First-principles data

Ca3MgTe4 [P-43m] | GGA-PBEsol | compression modulus: 29 GPa
orthorhombic HfRhPdAg [#47] | GGA-PBEsol | compression modulus: 195 GPa
MgMnNi4Au2N2 [I4/mmm] | MACE-MPA-0 (machine-learned potential) (remark: not the ground state) | compression modulus: 148 GPa
Mg4ZnGa [P4/mmm] | SevenNet-0 (machine-learned potential) | compression modulus: 42 GPa
MgY3C [Pm-3m] | GGA-PBEsol | compression modulus: 69 GPa
hexagonal SrMg5 [#191] | HISS | compression modulus: 30 GPa
Cu3Pt [Pm-3m] | r²SCAN | compression modulus: 189 GPa
hexagonal WS2O [#191] | GGA-PBEsol | compression modulus: 103 GPa
orthorhombic Y2Mn2IrRuGe4 [#21] | PET-OMat-S (machine-learned potential) | compression modulus: 123 GPa
tetragonal CoNiP [#129] | HSE | compression modulus: 223 GPa
trigonal Ca2Cu3 [#164] | PET-MAD-S 1.6 (machine-learned potential) | compression modulus: 39 GPa
tetragonal AgBGeO4 [#82] | PET-OMAD-S (machine-learned potential) | compression modulus: 103 GPa